First-principles data

r2SCAN meta-GGA run on marcasite-type iron diphosphide, neutral point defect V_{P}, supercell of 24 atoms, under phosphorus-rich conditions finished: E_form = 3.42 eV
WC run on dihafnium silicide (space group I4/mcm, No. 140), (101) face, 14.0 Å thick (remark: doubtful: it includes the strain energy of another functional's geometry) finished: γ_surf = 2.45 J m-2
DFT (PBEsol) run on Cd2P3I (space group C2/c), (001) surface, 7.4 Å film finished: γ_surf = 0.69 J m-2
DFT (PBE) run on Si7C (space group Cm), neutral C-on-Si antisite (site 6 of 7), 32-atom cell, C-rich (remark: doubtful: it includes the strain energy of another functional's geometry) finished: E_form = 2.60 eV